tantalum vanadium silicide TaVSi [P6̄2m, #189], neutral hydrogen at an interstitial site (Hᵢ), 27-atom cell, from the pure elements
functional: hybrid DFT (HSE06)
remark: doubtful: it includes the strain energy of another functional's geometry
defect formation energy: 0.4 eV

In₆GaAs₆Sb [P1, #1], neutral indium self-interstitial (Inᵢ), 28-atom cell, from the pure elements
functional: DFT (r2SCAN)
remark: doubtful
defect formation energy: 2.4 eV

Mg₄Pt₅Al intermetallic [P4/mmm, #123], neutral magnesium antisite on the platinum site (Mg_Pt) (site 1 of 3), 40-atom cell, from the pure elements
functional: r2SCAN+D3(BJ)
defect formation energy: 1.8 eV

Ga3BAs4 [P1], neutral As-on-Ga antisite (site 2 of 3), 32-atom cell, from the pure elements
functional: SevenNet-l3i5 (machine-learned potential)
defect formation energy: 0.9 eV

ZrSn₄S₄Se₆ [P3m1, #156], neutral vacant selenium site (Va_Se) (site 5 of 6), 45-atom cell, from the pure elements
functional: rVV10
defect formation energy: 2.8 eV

Ti₃Ir₂NiInAl₂ [Amm2, #38], neutral nickel antisite on the iridium site (Ni_Ir), 27-atom cell, from the pure elements
functional: hybrid DFT (HSE06)
remark: doubtful: it includes the strain energy of another functional's geometry
defect formation energy: 1.8 eV

magnesium rhodium silicide MgRh₂Si [Cmcm, #63], neutral vacant silicon site (Va_Si), 24-atom cell, from the pure elements
functional: TM
remark: doubtful: it includes the strain energy of another functional's geometry
defect formation energy: 3.8 eV

In₃AlAs₃Sb [Pmm2, #25], neutral vacant indium site (Va_In) (next to 3 As and 1 Sb), 32-atom cell, from the pure elements
functional: hybrid DFT (HSE06)
remark: doubtful: it includes the strain energy of another functional's geometry
defect formation energy: 4.0 eV

LaPd8Cu4 [C2/m], neutral Pd interstitial, 26-atom cell, from the pure elements
functional: hybrid DFT (HSE06)
remark: doubtful: it includes the strain energy of another functional's geometry
defect formation energy: 2.2 eV

lanthanum iridium gallium arsenide La₂Ir₄GaAs₃ [P4̄m2, #115], neutral vacant arsenic site (Va_As) (5-fold site), 30-atom cell, from the pure elements
functional: DFT (r2SCAN)
defect formation energy: 3.0 eV

Pb₄S₃Se [Cmmm, #65], neutral selenium antisite on the sulfur site (Se_S) (site 2 of 2), 32-atom cell, from the pure elements
functional: PET-OMat-S (machine-learned potential)
defect formation energy: 0.0 eV

lutetium copper silicide LuCu₂Si₂ [I4/mmm, #139], neutral copper antisite on the silicon site (Cu_Si), 25-atom cell, from the pure elements
functional: r2SCAN-L
remark: doubtful: it includes the strain energy of another functional's geometry
defect formation energy: 0.9 eV

tantalum molybdenum carbide TaMoC₂ [P3̄m1, #164], neutral vacant molybdenum site (Va_Mo), 36-atom cell, from the pure elements
functional: r2SCAN+SOC
remark: doubtful: it includes the strain energy of another functional's geometry
defect formation energy: 4.7 eV

BaRhPd₂Ga₄ intermetallic [R3̄m, #166], neutral barium self-interstitial (Baᵢ), 32-atom cell, from the pure elements
functional: DFT-PBEsol
defect formation energy: 3.0 eV

nickel zinc oxide NiZn₂O₄ [Imma, #74], neutral vacant zinc site (Va_Zn) (6-fold site), 28-atom cell, from the pure elements
functional: r2SCAN-L
remark: doubtful: it includes the strain energy of another functional's geometry
defect formation energy: 5.0 eV

Mg₂Zr₃Pd₃ intermetallic [P6₃/mcm, #193], neutral vacant palladium site (Va_Pd), 32-atom cell, from the pure elements
functional: DFT-PBEsol
defect formation energy: 2.6 eV

Ag3SbTe4 [C2/m], neutral Ag-on-Te antisite (next to 4 Ag and 2 Sb), 24-atom cell, from the pure elements
functional: DFT-PBEsol
defect formation energy: 0.8 eV

Cs₂PdI₂Cl₄ [I4/mmm, #139], neutral vacant cesium site (Va_Cs), 36-atom cell, from the pure elements
functional: DFT (r2SCAN)
defect formation energy: 5.0 eV

potassium titanium tungsten nitride K₂TiWN₄ [I4̄, #82], neutral copper at an interstitial site (Cuᵢ), 40-atom cell, from the pure elements
functional: r2SCAN+D3(BJ)-ATM
remark: doubtful: it includes the strain energy of another functional's geometry
defect formation energy: 2.7 eV

Sc₂HfSiO₇ [Cm, #8], neutral vacant oxygen site (Va_O) (site 2 of 5), 44-atom cell, from the pure elements
functional: DFT-PBEsol
defect formation energy: 6.5 eV

Mg₇In₂ intermetallic [P3̄1m, #162], neutral magnesium antisite on the indium site (Mg_In), 27-atom cell, In-rich
functional: WC
remark: doubtful: it includes the strain energy of another functional's geometry
defect formation energy: 0.2 eV

Ca3AuAl3Ge2 [P31m], neutral B interstitial, 27-atom cell, from the pure elements
functional: DFT-PBEsol
defect formation energy: 2.2 eV

barium tin sulfide Ba₃SnS₄ [Pmm2, #25], neutral vacant tin site (Va_Sn), 32-atom cell, from the pure elements
functional: DFT-PBEsol
defect formation energy: 0.8 eV

BaPdI₄O₁₂ [P1, #1], neutral vacant oxygen site (Va_O) (site 9 of 12), 36-atom cell, from the pure elements
functional: hybrid DFT (HSE06)
defect formation energy: 1.4 eV